DFT results

At the DFT-r2SCAN level, Sr2CuAu (P21/m) shows an electrons per atom (filled shells, Cu 3d) of 9.9, a band centre from the Fermi level (filled shells, Cu 3d) of -2.75 eV, an electrons per atom (filled shells, Au 5d) of 9.8 and a band centre from the Fermi level (filled shells, Au 5d) of -4.89 eV.
According to DFT-r2SCAN, Y2RuAuAl4 (Amm2) has an electrons per atom (filled shells, Al 3p) of 2.2 and a band centre from the Fermi level (filled shells, Al 3p) of -2.89 eV.